HSE06-D3(BJ)//r2SCAN+rVV10 predicts that the etch step (*O)3SiF + HF(g) + NH3(g) → (*O)2SiF2 + *OH + NH3(g) (HF breaking the Si-O back bond, with NH3 as the proton's relay) on NH₂-terminated α-cristobalite SiO₂(101) at 4.9 NH₂ nm⁻² (1.63 nm² surface cell) (remark: not checked against measurements; a better way to the gas may need less; the surface is metastable, as it has a lower form) has a desorption energy E_des of the volatile product of 0.38 eV.